When W solute at the Σ9 (114)[1-10] STGB in bcc Mo (1.19 solute atoms per nm²) is calculated with RPBE (remark: the same calculation in r2SCAN missed its lab check; the solute's site lies off the boundary plane), the segregation energy from its most stable site in bulk Mo (negative if bound) (most stable site) is 0.01 eV.